First-principles data

| formula | case | theory | remark | result |
|---|---|---|---|---|
| TiO2:Sn (rutile, 1 Sn_Ti in 8 f.u.) | stress-free, space group C2/m | r2SCAN+rVV10 | not checked against measurements | share of O in the valence band edge 0.98; share of Ti in the conduction band edge 0.93; share of O in the conduction band edge 0.06 |
| anatase TiO2:Al (2 Al replacing Ti, 1 O vacancy, 16-formula-unit cell) | lowest arrangement found, stress-free, space group P2/m | r2SCAN+rVV10 | not checked against measurements; its symmetry isn't settled | share of O in the valence band edge 0.97; share of Ti in the conduction band edge 0.97 |
| TiO2 in the rutile structure with Al on 2 of the Ti sites and 1 O site left vacant in 8 formula units | lowest arrangement found, (100) film at +2% biaxial strain, space group P1 | r2SCAN+rVV10 | not checked against measurements | share of O in the valence band edge 0.98; share of Ti in the conduction band edge 0.90; share of O in the conduction band edge 0.09 |
| TiO2 in the rutile structure with La on 2 of the Ti sites and 1 O site left vacant in 8 formula units | lowest arrangement found, (110) film at +2% biaxial strain, space group P1 | r2SCAN+rVV10 | not checked against measurements; the rutile cell is partly reconstructed; for one orientation of the dopants | share of O in the valence band edge 0.96; share of Ti in the conduction band edge 0.89; share of O in the conduction band edge 0.10 |
| SrHfO3 crystallized in a perovskite lattice | (110) film at +2% biaxial strain, space group Pnma | r2SCAN+rVV10 | not checked against measurements | share of O in the valence band edge 0.94; share of Hf in the conduction band edge 0.82; share of Sr in the conduction band edge 0.14 |
| perovskite BaTiO3 with 3 Sn for Ti in 8 formula units | one quasi-random cell, stress-free, space group Cm | r2SCAN+rVV10 | not checked against measurements | share of O in the valence band edge 0.99; share of Ti in the conduction band edge 0.86; share of O in the conduction band edge 0.13 |
| CaTiO3 crystallized in a perovskite lattice | (111) film at +2% biaxial strain, space group Pc | r2SCAN+rVV10 | not checked against measurements | share of O in the valence band edge 0.95; share of Ti in the conduction band edge 0.93; share of O in the conduction band edge 0.05 |
| perovskite-type BaTiO3 with 1 Ba on the Ti sublattice and 1 vacancy on the O sublattice per 8 formula units | lowest arrangement found, stress-free, space group Cm | r2SCAN+rVV10 | not checked against measurements | share of O in the valence band edge 0.99; share of Ti in the conduction band edge 0.95 |
| perovskite BaZrO3 | (110) film at +2% biaxial strain, space group Ibam | r2SCAN+rVV10 | not checked against measurements | share of O in the valence band edge 0.99; share of Zr in the conduction band edge 0.88; share of Ba in the conduction band edge 0.08 |
| TiO2 (structure type: anatase) | (100) film at 0% biaxial strain, space group I41/amd | r2SCAN+rVV10 | not checked against measurements | share of O in the valence band edge 0.97; share of Ti in the conduction band edge 0.98 |
| anatase cell of 8 TiO2 units with 2 Ga and 2 Ta occupying Ti positions | lowest arrangement found, stress-free, space group C2/m | r2SCAN+rVV10 | not checked against measurements | share of O in the valence band edge 0.97; share of Ti in the conduction band edge 0.98 |
| MgO:Be (rock salt, 1 Be_Mg in 16 f.u.) | (001) film at +2% biaxial strain, space group Cm | r2SCAN+rVV10 | not checked against measurements | share of O in the valence band edge 0.98; share of O in the conduction band edge 0.50; share of Mg in the conduction band edge 0.44; share of Be in the conduction band edge 0.06 |